First-principles data

We ran DFT-r2SCAN on BaHfSi3O9 (space group P-6c2) and found that its one-dimensional rms displacement of Ba atoms at 0 K is 0.042 Å, its one-dimensional rms displacement of Hf atoms at 0 K is 0.029 Å, its one-dimensional rms displacement of Si atoms at 0 K is 0.041 Å and its one-dimensional rms displacement of O atoms at 0 K is 0.058 Å.

We ran DFT-r2SCAN on CuAl2AsSe2 (space group I-4m2) and found that its one-dimensional rms displacement of Cu atoms at 0 K is 0.054 Å, its one-dimensional rms displacement of Al atoms at 0 K is 0.052 Å, its one-dimensional rms displacement of As atoms at 0 K is 0.041 Å and its one-dimensional rms displacement of Se atoms at 0 K is 0.042 Å.

When HgBi2 (space group P-3m1) is calculated with r²SCAN+rVV10, the one-dimensional rms displacement of Hg atoms at 0 K is 0.045 Å and the one-dimensional rms displacement of Bi atoms at 0 K is 0.040 Å.

We ran r²SCAN+rVV10 on spinel CdSc2Se4 and found that its one-dimensional rms displacement of Cd atoms at 0 K is 0.044 Å, its one-dimensional rms displacement of Sc atoms at 0 K is 0.050 Å and its one-dimensional rms displacement of Se atoms at 0 K is 0.043 Å.

When NaSrAs (space group P-62m) is calculated with r²SCAN+rVV10, the one-dimensional rms displacement of Na atoms at 0 K is 0.067 Å, the one-dimensional rms displacement of Sr atoms at 0 K is 0.045 Å and the one-dimensional rms displacement of As atoms at 0 K is 0.045 Å.

When langasite-type Sr3Al3NbSi2O14 is calculated with DFT-r2SCAN, the one-dimensional rms displacement of Sr atoms at 0 K is 0.040 Å, the one-dimensional rms displacement of Al atoms at 0 K is 0.044 Å, the one-dimensional rms displacement of Nb atoms at 0 K is 0.033 Å, the one-dimensional rms displacement of Si atoms at 0 K is 0.042 Å and the one-dimensional rms displacement of O atoms at 0 K is 0.058 Å.

When SrMo2O5(SeO3)2 (space group P-1) is calculated with r²SCAN+rVV10, the one-dimensional rms displacement of Sr atoms at 0 K is 0.043 Å, the one-dimensional rms displacement of Mo atoms at 0 K is 0.035 Å, the one-dimensional rms displacement of Se atoms at 0 K is 0.038 Å and the one-dimensional rms displacement of O atoms at 0 K is 0.062 Å.

We ran r²SCAN+rVV10 on Cd4Se3S (space group Pmn21) and found that its one-dimensional rms displacement of Cd atoms at 0 K is 0.048 Å, its one-dimensional rms displacement of Se atoms at 0 K is 0.046 Å and its one-dimensional rms displacement of S atoms at 0 K is 0.054 Å.